Calculations on YCaSe₂ (space group P4/mmm) with DFT (r2SCAN) yield a density of 4.83 g/cm³, an energy above competing phases of 20 meV/atom, a cohesive energy of 4.96 eV/atom and a states at Fermi level of 0.29 per eV per atom.